Compound & Symmetry & Case & Theory & Result \\
\hline
HfTiO₄ & P2₁2₁2 & +3% shear deformation between [100] and [010] & MACE-MPA-0 (machine-learned potential) & strain energy 3.355 meV atom⁻¹; shear stress component 3.114 GPa \\
SnPtSe₄ & - & sheet, +2.4% in-plane biaxial strain & PBEsol & ⟨dNN⟩ 2.555 angstrom; separation of the outermost nuclei along the surface normal 2.920 angstrom; smallest first-neighbour distance of platinum 2.518 angstrom; longest Pt–X distance (X = first-shell neighbor) 2.528 angstrom \\
Sn₂CSi₅ & Cmm2 & - & PET-OMat-S (machine-learned potential) & B0 81 GPa \\
SnSi7 & P-43m & -0.5% biaxial strain in the (001) plane & LDA & average volume per atom 21.2 Å³/atom \\